First-principles data

| crystal | case | method | ΔEB(Al 2p3/2) relative to the substrate line [eV] |
|---|---|---|---|
| hydroxylated α-Al2O3(1-102) (4.1 terminal OH/nm², 4.1 bridging OH/nm²) | surface Al atom (bonded to 5 O, and to N of the adsorbate; 1.6 Å below the adsorbate-free surface's top heavy atom) beside intact adsorbed pyridine, 0.82 nm⁻² coverage | HSE06 ΔSCF on r2SCAN+rVV10 geometries | 0.14 |